Within MACE-MPA-0 (machine-learned potential), Sn2GeC (P-4m2) is found to have a mixing energy relative to SnC and SnGe in the F-43m structure of 122.8 meV/atom.

Within optB88-vdW, a neutral vacant nickel site in Mo₃Ni (#223) (molybdenum-rich, 32 atoms/cell) (remark: doubtful: it includes the strain energy of another functional's geometry) is found to have a defect formation energy of 2.67 eV.